crystal; space group; functional; result
La3MnON4; I4/mcm; r²SCAN+U; "mass per unit volume 6.87 g/cm³; energy relative to competing phases 8 meV/atom"
MgGa2SnN4; Pmn21; r2SCAN; "mass per unit volume 5.59 g/cm³; E_coh 4.28 eV per atom"